Simulation summary

DFT (r2SCAN) gives monoclinic BaSrCaLaTe₄ (space group P2/m) a formation energy of -1.9 eV per atom.

hybrid DFT (HSE06) gives tetragonal ordered Ga₀.₂₅Sc₀.₂₅Al₀.₅N (space group I-4m2) a calculated band gap of 2.7 eV.

MS0 predicts that Sr4TeSe3 (space group I4/mmm) has a hole mass (harmonic mean over directions) of 0.463 m_e.

SevenNet-l3i5 (machine-learned potential) predicts that NbRu (space group P4/nmm) has a formation energy of -0.1 eV per atom.

PET-OMat-S (machine-learned potential) gives tetragonal YScRh₂Te₂ (space group P-4m2) (remark: without LO-TO splitting) a highest zone-center phonon frequency of 227 cm⁻¹.

DFT-PBEsol gives tetragonal MnCu₃Te₄ (space group P-42m) (in the MnFe₃Te₄ lattice) a net magnetic moment of 0.3 μB per atom.

LAK gives trigonal FrKNaSb (space group P-3m1) (remark: doubtful) a hole mass (harmonic mean over directions) of 0.884 m_e.

PBEsol+DMFT predicts that monoclinic Co₃RuNi₄Si₄ (space group Cc) has a calculated band gap of 0.0 eV.